First-principles data

1. tetragonal TlInTe2, neutral Te vacancy: r2SCAN+rVV10 ΔM_tot per vacancy 0.00 μB
2. BaB2Se6 in Cmce, neutral Se vacancy: r2SCAN+rVV10 ΔM_tot per vacancy 0.00 μB
3. Tl2Ag2GeTe4 in #72, neutral Ag vacancy: r2SCAN+rVV10 ΔM_tot per vacancy 0.00 μB
4. BiSbSi2Te6 in #146, neutral Sb vacancy: r2SCAN+rVV10 ΔM_tot per vacancy 0.00 μB
5. Y3Ni6Zn5 in #71, neutral Ni vacancy: r²SCAN ΔM_tot per vacancy 0.00 μB
6. Ba3Ir2O9 in #166, neutral O vacancy: r²SCAN ΔM_tot per vacancy 0.00 μB
7. Sr2NiWO6 in #87, neutral W vacancy: r2SCAN+U ΔM_tot per vacancy 0.00 μB
8. CaMo5O8 in #14, neutral Mo vacancy: r²SCAN ΔM_tot per vacancy 0.00 μB
9. Sn2Sb2Te5 in P-3m1, neutral Te vacancy: r2SCAN+rVV10 ΔM_tot per vacancy 0.00 μB
10. Tl2MoO4 in #5, neutral O vacancy: r2SCAN+rVV10 ΔM_tot per vacancy 0.00 μB
11. Hg2CdSe3 in #9, neutral Se vacancy: r2SCAN+rVV10 ΔM_tot per vacancy 0.00 μB
12. SnS in #62, neutral S vacancy: HSE06+D3 ΔM_tot per vacancy 0.00 μB
13. Sr2ScSbO6 in P21/c, neutral Sr vacancy: r2SCAN+rVV10 ΔM_tot per vacancy 1.83 μB
14. La4Ti5Si4O22 in #12, neutral O vacancy: r2SCAN+U ΔM_tot per vacancy 0.00 μB
15. La10Bi8O27 in #1, neutral Bi vacancy: r²SCAN ΔM_tot per vacancy 1 μB
16. CaAgZn in #12, neutral Ca vacancy: r²SCAN ΔM_tot per vacancy 0.00 μB